{"compound": "Co2 Nb1 Ru1", "space_group": "P4/mmm, tetragonal", "system": "+3% [001]/[110] shear strain", "method": "HSE06 hybrid DFT", "density of states within about 0.2 eV of the Fermi level [states/eV per atom]": 0.545, "mean Fermi velocity [10⁵ m/s]": 5.095, "energy relative to the unstrained cell [meV/atom]": 6.387, "shear stress [GPa]": 5.562}
{"compound": "Cd1 In1 Ni1 Pd1", "space_group": "F-43m, cubic", "method": "DFT (PBEsol)", "lowest optical phonon at the zone centre (negative if imaginary) [cm⁻¹]": 115.1, "electron-phonon coupling constant λ": 0.386, "electrons' mean free path at 300 K [nm]": 12.32}
{"compound": "C1 Ge13", "space_group": "I-4m2, tetragonal", "method": "DFT (PBEsol)", "lowest optical phonon at the zone centre (negative if imaginary) [cm⁻¹]": 47.83, "mean lattice thermal conductivity at 300 K [W/(m K)]": 13.81, "lattice thermal conductivity across the c axis at 300 K [W/(m K)]": 15.65, "mean lattice thermal conductivity at 300 K with a single isotope of each element [W/(m K)]": 14.80}
{"compound": "Ge2STe", "space_group": "Cm", "system": "-0.5% biaxial strain in the (001) plane", "method": "DFT (PBEsol)", "lattice constant a [Å]": 7.094, "lattice constant b [Å]": 3.961, "lattice constant c [Å]": 6.820, "density [g/cm³]": 5.593, "mean distance to the nearest neighbour [Å]": 2.596, "shortest distance from Te to its first shell of neighbours [Å]": 2.801}
{"compound": "A15 W3Si", "space_group": "Pm-3n", "method": "HSE06 hybrid DFT", "density of states within about 0.4 eV of the Fermi level [states/eV per atom]": 0.342, "highest zone-centre vibration of the computed cell [cm⁻¹]": 334.6}
{"compound": "C4 Ti2 V1 W1", "space_group": "R3m, rhombohedral", "method": "DFT (PBEsol)", "bulk modulus [GPa]": 310}
{"compound": "Be1 Hg2 Mg1 S6 Zn2", "space_group": "Cm, monoclinic", "method": "SevenNet-0 (machine-learned potential)", "formation energy [eV/atom]": -0.67}
{"compound": "Cu5 Ga1", "space_group": "Cmmm, orthorhombic", "method": "r2SCAN+D3(BJ)-ATM", "formation energy [eV/atom]": -0.07}